hybrid DFT (HSE06) run on c-In2O3, Mg_In defect, charge 0, spin 1/2, on the In site with 6 O at a mean 2.19 Å, about C2 symmetry, nucleus: In with 6 O at 2.12 to 2.23 Å, 2.23 Å from the atom with the most spin, mean of 2 alike (remark: a lower, rearranged state exists; the isotropic part lacks core polarization) finished: indium-115 isotropic HFC constant = -60.0 MHz, axial component of the ¹¹⁵In hyperfine tensor, (A∥ − a_iso)/2 = -1.57 MHz
r²SCAN-D4//ωB97X-D3(BJ) run on gas-phase abstraction Ru(EtCp)2 + H → Ru(cyclo[C(CHCH3)CHCHCHCH])(EtCp) + H2 (remark: the same calculation in ωB97M-V missed its lab check on activation energies) finished: activation enthalpy at 298 K relative to the separated reactants on the doublet surface = -8.6 kJ mol⁻¹
DFT (PBEsol) run on Mo (Im-3m), interstitial C at the 1/2⟨111⟩ 71° mixed dislocation, Burgers vector 1/2⟨111⟩, line along ⟨111⟩, glide plane (110), one defect per 8.1 Å of line finished: nearest-neighbor distance of C at the dislocation core = 2.08 angstrom, Löwdin charge on C at the dislocation core = -0.76 e, distance from the dislocation core center to the most stable site = 1.6 angstrom, excess Voronoi cell volume at its preferred segregation site in the solute-free core = 6.3 %
r²SCAN-D4//ωB97X-D3(BJ) run on the gas-phase dissociative electron attachment e⁻ + SiCl → Si⁻ + Cl (remark: not checked against measurements) finished: thermochemical onset at 0 K = 2.92 eV
DFT (r2SCAN) run on In-Ga-Zn oxide (amorphous, 1:1:2 metal atomic ratio), O atom (bonded to 1 In, 1 Ga and 2 Zn; 3.35 Å from the defect) at an O vacancy holding one H (charge +1; as H on metal; the missing O was bonded to 2 In and 2 Zn; nearest metals In at 1.9 Å, Zn at 2.5 Å, In at 2.6 Å, Zn at 3.0 Å and Zn at 3.4 Å) (remark: such values missed their lab check; a learned potential made the glass) finished: ¹⁷O quadrupole coupling constant (C_Q) = 4.28 MHz, quadrupole asymmetry parameter η = 0.63
DFT (PBEsol) run on Ni2Al3 in amorphous form, melt-quenched (remark: a learned potential made the glass) finished: ρ = 4.99 g/cm3, volume change from the P-3m1 crystal with as many atoms (uncertain by 0.5 points or more) = -1.8 %
RPBE//PBE0-D3(BJ) run on gas-phase reaction CH2NCCH → CH2N + CHC (remark: not checked against measurements) finished: molar enthalpy of reaction at 298 K = 435.2 kJ mol⁻¹
DFT (r2SCAN) run on amorphous InGaZnO4, O atom (bonded to 1 In, 1 Ga and 1 Zn; 3.88 Å from the defect) at an O vacancy (charge 0; the missing O was bonded to 1 Ga and 3 Zn; nearest metals Ga at 1.5 Å, Zn at 1.5 Å, Zn at 2.6 Å, Zn at 2.7 Å and Ga at 3.6 Å) (remark: not checked against measurements; a learned potential made the glass; with the core hole its sign may differ) finished: O 1s BE shift (initial state only) vs. mean O BE of the defect-free film = 0.13 eV, initial-state O 1s core-level binding energy shift relative to the same atom in the defect-free structure = -0.03 eV
scalar-relativistic ωB97M-V run on isolated neutral Cr–Sn atom pair, lowest electronic state found, head-on collision, by centre-of-mass energy (remark: not checked against measurements) finished: distance of closest approach at 1 eV = 2.042 angstrom, distance of closest approach at 3 eV = 1.894 angstrom, distance of closest approach at 10 eV = 1.656 angstrom, distance of closest approach at 30 eV = 1.405 angstrom, distance of closest approach at 100 eV = 1.116 angstrom, distance of closest approach at 300 eV = 0.847 angstrom
optB88-vdW//rev-vdW-DF2 run on CHCCHCHC on the Si-terminated (021) facet of TiSi2 in the C49 structure (axis convention a < c < b) (remark: the same calculation in rev-vdW-DF2 missed its lab check) finished: ΔE_f [CH4(g)/H2(g) reference] = 5.51 eV
PBE0-D3(BJ)//ωB97X-D3(BJ) run on gaseous Mo(dmae)2, name: bis(2-dimethylaminoethoxo)molybdenum (remark: the singlet is spin-contaminated, so the true gap may differ much; a ground state's spin is unsure) finished: E(singlet) − E(quintet) = 0.69 eV
optB88-vdW//rev-vdW-DF2 run on bond scission of adsorbed SiF2CH3 that gives CH3* and SiF2* on the Si-terminated (10-12) surface of NbSi2 (remark: not checked against measurements) finished: ΔE of reaction with adsorbates at infinite separation = 0.09 eV
scalar-relativistic r²SCAN run on an isolated pair of neutral Cd and Ba atoms, lowest electronic state found, spin-unrestricted finished: N_α − N_β at R = 2.6 Å = 2, N_α − N_β at R = 2.8 Å = 2, N_α − N_β at R = 3 Å = 2, N_α − N_β at R = 3.25 Å = 2
ωB97M-V//ωB97X-D3(BJ) run on the gas-phase dissociation Al(CH2SiMe3)Cl2⁺ (rearranged) → Al(CH2SiMe3)Cl + Cl⁺ (remark: not checked against measurements) finished: dissociation energy at 0 K = 9.13 eV
HSE06 on r²SCAN geometries run on In-Ga-Zn oxide (amorphous, 1:3:2 metal atomic ratio), Ga atom (bonded to 4 O; 3.03 Å from the defect) at an O vacancy holding one H (charge -1; as H on metal; the missing O was bonded to 2 In and 1 Ga; nearest metals Ga at 1.8 Å, In at 1.8 Å, In at 2.0 Å, Ga at 3.2 Å and Ga at 3.2 Å) (remark: such values missed their lab check; a learned potential made the glass; it may ionize in a larger cell; metals trap two of the electrons, and in HSE06 such forms are almost never as stable as charge +1) finished: ⁷¹Ga quadrupolar coupling constant C_Q = 13.0 MHz
DFT (r2SCAN) run on wurtzite AlN, Re_Al defect, charge 0 (remark: such values missed their lab check) finished: initial-state N 1s core-level binding-energy shift relative to the perfect crystal, averaged over 3 atoms 2.0 Å from the defect center = 0.40 eV, N 1s initial-state CLS (binding-energy scale, perfect-crystal reference) of one atom at a distance of 2.2 Å from the defect centre = 0.19 eV, N 1s initial-state CLS (binding-energy scale, perfect-crystal reference) of one atom at a distance of 2.6 Å from the defect centre = 0.67 eV, initial-state N 1s core-level binding-energy shift relative to the perfect crystal, averaged over 2 atoms 3.6 Å from the defect center = 0.12 eV
DFT (r2SCAN) run on sapphire (Al2O3), As_O defect, charge +1 (remark: such values missed their lab check) finished: O 1s initial-state CLS (binding-energy scale, perfect-crystal reference) of one atom at a distance of 2.0 Å from the defect centre = 1.50 eV, O 1s initial-state CLS (binding-energy scale, perfect-crystal reference) of one atom at a distance of 2.6 Å from the defect centre = -0.79 eV, initial-state O 1s core-level binding-energy shift relative to the perfect crystal, averaged over 2 atoms 2.7 Å from the defect center = 0.27 eV, O 1s initial-state CLS (binding-energy scale, perfect-crystal reference) of one atom at a distance of 2.8 Å from the defect centre = 0.55 eV, O 1s initial-state CLS (binding-energy scale, perfect-crystal reference) of one atom at a distance of 2.9 Å from the defect centre = 0.38 eV, mean initial-state O 1s binding energy shift from the pristine crystal for 2 atoms at 3.0 Å from the defect centre, 3rd highest in value of 3 inequivalent sets there = 0.34 eV
hybrid DFT (HSE06) run on CdI2-type HfS2, O_i defect, with the pure elements as reservoirs (remark: a lower state may be missing; not checked against measurements) finished: defect formation energy E^f for a mid-gap Fermi level = -0.73 eV, lowest-formation-energy charge state at midgap = 0.00 e, E_form at the VBM (q = 0) = -0.73 eV, E_form at the VBM (q = -2) = 2.08 eV
r²SCAN-D4//ωB97X-D3(BJ) run on gas-phase reaction e + TaCl3I → TaCl2I + Cl⁺ + 2e (remark: not checked against measurements; a ground state's spin is unsure) finished: thermochemical onset at 0 K = 17.56 eV
hybrid DFT (HSE06) run on diamond cubic Si, vanadium in an interstitial position, in its lowest form at each charge (remark: the spin is unsure) finished: isotropic elastic dipole in charge state 0 (positive for lattice expansion) = 2.7 eV
LC-ωPBE-D3(BJ)/SMD//B3LYP-D4 run on aqueous cleavage of the In-O bond of In(OH)2(H2O)-OZn(OH)(H2O)2 (a cluster model of an oxide of In, Ga, Zn or Sn, such as IGZO or ITO) by OH⁻, 3 further explicit waters, etchant at 1 mol/L, hydrolysis (remark: this method missed its lab check; the metal has fewer neighbors than in many solids, so may react far more easily than its film; the metal may hold too few waters; ωB97M-V's barriers on metals are below measured ones; forms with a further bridge, which can be much lower, were left out) finished: ΔG‡(25 °C, largest rise from reactants or any earlier minimum) = 36.8 kJ mol⁻¹, log10(k_Eyring/s⁻¹) per bond at 25 °C with 1 mol/L etchant = 6.3
transition-state theory on rev-vdW-DF2//r²SCAN+rVV10 run on clean (0001) facet of Ru, TiCl4 adsorbed on a full inhibitor layer of butanethiol (bound by BuSH → C4H9S* + ½ H2; 5.7 per nm²), 1.57 nm² cell (remark: not checked against measurements; with estimated vibrations) finished: Arrhenius parameter E_a of molecular desorption at 250 °C = 0.48 eV, log10 of the molecular desorption rate constant in s⁻¹ at 150 °C = 10.5, log10 of the molecular desorption rate constant in s⁻¹ at 250 °C = 11.6, log10 of the molecular desorption rate constant in s⁻¹ at 350 °C = 12.3
ωB97M-V//PBE0-D3(BJ) run on gas-phase reaction ReCp(CO)2(thf) → ReCp(CO)(thf) + CO, thf: tetrahydrofuran (remark: not checked against measurements) finished: bond strength as the dissociation enthalpy at T = 298 K = 241.8 kJ mol⁻¹, Gibbs free energy change of the reaction at 298 K and 1 bar = 195 kJ mol⁻¹, Gibbs free energy change of the reaction at 500 K and 1 bar = 162 kJ mol⁻¹, Gibbs free energy change of the reaction at 700 K and 1 bar = 129 kJ mol⁻¹
ωB97M-V//ωB97X-D3(BJ) run on gaseous Ta(NEtMe)3⁻, doublet, anion of: tris(ethylmethylamido)tantalum (remark: the ion is at best metastable) finished: quartet–doublet electronic energy gap (E_Q − E_D) = 0.41 eV
RPBE//rev-vdW-DF2 run on reaction Ti(C6H6)2* → Ti(cyclo[CCHCHCHCHCH])(C6H6)* + H* on Al-terminated γ-TiAl(110) (remark: may include the slab's own magnetism; the barrier may be too low, as DFT didn't follow the whole path; the reactant is unbound in this method, so this means little) finished: E_TS − E_IS, with the adsorbed reactant as initial state = 0.86 eV
a collision-limit estimate on ωB97M-V//PBE0-D3(BJ) run on gas-phase reaction GaMe2Ph → GaMe2 + Ph (remark: not checked against measurements) finished: log10 of the upper-bound first-order rate constant (s⁻¹) in the high-pressure limit at 200 °C = -21.2, log10 of the upper-bound first-order rate constant (s⁻¹) in the high-pressure limit at 300 °C = -14.1, log10 of the upper-bound first-order rate constant (s⁻¹) in the high-pressure limit at 400 °C = -9.1
rev-vdW-DF2 run on reaction Ni(tmeda)Cl2* + Al(N(CH3)2)2* → Ni(tmeda)Cl* + Al(N(CH3)2)2Cl* on Al/Ni-terminated NiAl(110), tmeda: tetramethylethylenediamine (remark: this method missed its lab check; no saddle was found on the path) finished: energy of the highest point on the proposed path relative to the reactants adsorbed separately = 0.29 eV
PBE0-D3(BJ)//ωB97X-D3(BJ) run on gas-phase DEA pathway of Ti(NCO)4 with Ti(NCO)3⁻ as the ionic fragment and NCO as the neutral fragment (remark: not checked against measurements) finished: thermochemical onset at 0 K = 2.05 eV
PBE0-D3(BJ)//ωB97X-D3(BJ) run on the gas-phase dissociative electron attachment e⁻ + BI2 → BI + I⁻ (remark: not checked against measurements) finished: thermochemical onset at 0 K = -0.50 eV
rev-vdW-DF2 + harmonic transition-state theory run on outdiffusion of oxygen at the TaSi2(10-12) surface with Si termination, 1.0 O atoms/nm², from its most stable site up to 2.15 Å deep to that on the surface (remark: not checked against measurements; a lower route may have been missed) finished: log₁₀(k/s⁻¹) at 200 °C = 4.5, log₁₀(k/s⁻¹) at 300 °C = 6.0, log₁₀(k/s⁻¹) at 400 °C = 7.0
CCSD(T)//ωB97X-D3(BJ) run on gas-phase ion-pair formation e⁻ + MoO(OMe) → MoO⁻ + OCH3⁺ (rearranged) + e⁻ (remark: not checked against measurements; some of this molecule's thresholds have a large triples correction; a ground state's spin is unsure) finished: thermochemical onset at 0 K = 10.53 eV
LDA on r²SCAN+rVV10 geometries run on proton bound to O at the head-to-tail 90° domain wall on (011) in polar orthorhombic (Pca21) HfO2, a twin that exchanges b and c, by the operation (a,c,b), charge +1, defect at (0.25, 0.75, 0.75) of the non-polar parent's cell, 3-fold O site, one defect per 74 Å² of wall, wall moving with oxygen staying in its cation tetrahedron (remark: not checked against measurements) finished: ΔE‡ for motion of the undefected domain wall, same area of wall = 0.088 eV